Simulation summary

Q: What does r2SCAN give for LiAuSb in P-43m?
A: The formation energy is -0.3 eV/atom.

Q: What does PBE give for BaBi$_2$V in I4/mmm, no. 139?
A: The formation energy is -0.3 eV/atom.